Calculated properties

compound; space group; functional; formation energy per atom [eV/atom]
Ba2CaPbZr4O12; I4/mmm, no. 139; DFT (LDA); -3.4
ScIn3O6; Cm, no. 8; MACE-MPA-0 (machine-learned potential); -2.2